Compound	Case	Method	Remark	Et − EV (+1/0, m-HfO₂) [eV]	Thermodynamic transition level (+1/0) below the monoclinic HfO₂ CBM [eV]	Thermodynamic transition level ε(+1/0) relative to the valence band maximum of amorphous SiO₂ [eV]	EC − Et (+1/0, a-SiO₂) [eV]
Al on Hf's site near the interface of monoclinic HfO2(001) on amorphous SiO2	0.6 Å into the monoclinic HfO2 from interface 2, at a site bonded to 7 O	hybrid DFT (HSE06)	one site in one model; involves a charge at which the stack's own anions bond to each other; this method missed its lab check	1.02	4.66	1.63	5.84